{"compound": "W3V3N4", "space_group": "No. 99", "system": "neutral N-site vacancy (site 3 of 4), 40-atom cell, from the pure elements", "method": "r²SCAN", "E_f [eV]": 0.63}
{"compound": "V5KS8", "space_group": "No. 12", "system": "neutral vanadium-site vacancy (site 3 of 3), 28-atom cell, from the pure elements", "method": "PET-OMat-S (machine-learned potential)", "E_f [eV]": 2.24}
{"compound": "La3Ni2N3P2", "space_group": "I4/mmm", "system": "neutral N vacancy (next to 1 P), 50-atom cell, from the pure elements", "method": "r²SCAN", "E_f [eV]": 2.14}
{"compound": "Y8GaGe3Te4", "space_group": "R-3m", "system": "neutral Y vacancy (next to 3 Ge and 3 Te), 32-atom cell, from the pure elements", "method": "LDA", "remark": "doubtful: it includes the strain energy of another functional's geometry", "E_f [eV]": 4.85}
{"compound": "SnInNi3S2", "space_group": "No. 166", "system": "neutral Sn-on-In antisite, 28-atom cell, from the pure elements", "method": "OFR2", "E_f [eV]": 0.39}
{"compound": "ScSi2TaO8", "space_group": "No. 82", "system": "neutral Ta-on-Si antisite (site 1 of 2), 24-atom cell, from the pure elements", "method": "SCAN+rVV10", "remark": "doubtful: it includes the strain energy of another functional's geometry", "E_f [eV]": 1.85}
{"compound": "Ni4Sc3Ge2Si2", "space_group": "No. 71", "system": "neutral Si-on-Ge antisite, 33-atom cell, from the pure elements", "method": "GGA-PBEsol", "E_f [eV]": -0.08}
{"compound": "ordered CdS0.25Se0.75", "space_group": "No. 156", "system": "neutral S-site vacancy (site 2 of 2), 48-atom cell, from the pure elements", "method": "r²SCAN", "E_f [eV]": 3.18}
{"compound": "Y2MgS4", "space_group": "No. 36", "system": "neutral Y-on-Mg antisite, 28-atom cell, from the pure elements", "method": "OFR2", "remark": "doubtful: it includes the strain energy of another functional's geometry", "E_f [eV]": -1.36}
{"compound": "ordered Sn0.3Ge0.7", "space_group": "No. 44", "system": "neutral Sn-site vacancy (site 3 of 3), 30-atom cell, Sn-rich", "method": "MACE-MPA-0 (machine-learned potential)", "E_f [eV]": 1.52}
{"compound": "Nb2Ta3TiC3", "space_group": "No. 156", "system": "neutral Nb-on-Ta antisite (site 3 of 3), 36-atom cell, from the pure elements", "method": "PET-OMAD-S (machine-learned potential)", "E_f [eV]": 0.15}
{"compound": "Ga3In2PSb4", "space_group": "No. 8", "system": "neutral Ga-site vacancy (next to 3 P and 1 Sb), 30-atom cell, from the pure elements", "method": "GGA-PBEsol", "remark": "doubtful", "E_f [eV]": 2.20}
{"compound": "Ag5InF8", "space_group": "I-4", "system": "neutral Ag vacancy (11-fold site), 28-atom cell, from the pure elements", "method": "SevenNet-0 (machine-learned potential)", "E_f [eV]": 0.46}
{"compound": "W2TaHfSi2", "space_group": "No. 42", "system": "neutral Hf-site vacancy, 36-atom cell, from the pure elements", "method": "GGA-PBEsol", "E_f [eV]": 2.57}
{"compound": "CuAu5Ca6", "space_group": "No. 65", "system": "neutral Cu self-interstitial, 36-atom cell, from the pure elements", "method": "PET-MAD-S 1.6 (machine-learned potential)", "E_f [eV]": 1.06}
{"compound": "La3GeN", "space_group": "No. 12", "system": "neutral La-site vacancy (13-fold site), 30-atom cell, from the pure elements", "method": "HSE", "remark": "doubtful: it includes the strain energy of another functional's geometry", "E_f [eV]": 0.66}
{"compound": "Al2FeMn", "space_group": "No. 63", "system": "neutral Fe-site vacancy, 32-atom cell, from the pure elements", "method": "GGA-PBEsol", "E_f [eV]": 1.33}
{"compound": "Al5PAs2Sb2", "space_group": "No. 160", "system": "neutral Cu interstitial, 40-atom cell, from the pure elements", "method": "SevenNet-0 (machine-learned potential)", "E_f [eV]": 0.59}
{"compound": "AcFBrI", "system": "neutral Ac-site vacancy in a sheet, 36-atom cell, from the pure elements", "method": "GGA-PBEsol", "E_f [eV]": 9.87}
{"compound": "Mg2Pd9In", "space_group": "P4/mmm", "system": "neutral Mg vacancy, 24-atom cell, from the pure elements", "method": "r²SCAN-L", "remark": "doubtful: it includes the strain energy of another functional's geometry", "E_f [eV]": 2.95}
{"compound": "Ga7Ca2Ge", "space_group": "No. 115", "system": "neutral Ga self-interstitial, 30-atom cell, from the pure elements", "method": "HSE", "remark": "doubtful: it includes the strain energy of another functional's geometry", "E_f [eV]": 2.36}
{"compound": "Sn2Pb3MgTe6", "space_group": "No. 2", "system": "neutral Sn-on-Te antisite (next to 2 Mg, 3 Pb and 1 Sn), 36-atom cell, from the pure elements", "method": "r²SCAN", "E_f [eV]": 2.42}
{"compound": "Al6P3AsSb2", "space_group": "No. 6", "system": "neutral P-on-Al antisite (site 5 of 6), 24-atom cell, from the pure elements", "method": "TM", "E_f [eV]": 2.52}
{"compound": "ordered Ta0.5Nb0.5N", "space_group": "No. 189", "system": "neutral N-site vacancy, 36-atom cell, from the pure elements", "method": "HSE", "remark": "doubtful: it includes the strain energy of another functional's geometry", "E_f [eV]": 5.10}